{"compound": "TiSi2", "space_group": "Cmcm", "system": "Re on Ti's site, rich limits set by the pure elements or spontaneous vacancies, ignoring other compounds", "method": "r2SCAN", "remark": "not checked against measurements", "Re impurity formation energy in the Ti-rich limit, referenced to bulk Re [eV]": 2.15, "Re impurity formation energy in the Si-rich limit, referenced to bulk Re [eV]": 0.74}
{"compound": "initially bare Si(100), with buckled dimers (p(2×2)), after adding 10.2 Cl per nm²", "system": "one impact of a neutral 25 eV Xe atom, incident along the normal, aimed at a point 0.1 Å from the highest Si atom, on a line that passes 1.85 Å from Cl 1.0 Å above the top and 0.10 Å from Si at the top, slab at 0 K, depths below the host's highest atom, negative above it", "method": "r2SCAN molecular dynamics", "remark": "one trajectory, not a mean", "projectile depth d(t = 69.9 fs) [Å]": -1.42, "projectile depth d(t = 111.8 fs) [Å]": -1.02, "projectile depth d(t = 195.8 fs) [Å]": -0.70, "projectile depth d(t = 279.8 fs) [Å]": -0.64, "projectile depth d(t = 405.8 fs) [Å]": -1.81, "projectile depth d(t = 489.8 fs) [Å]": -2.98}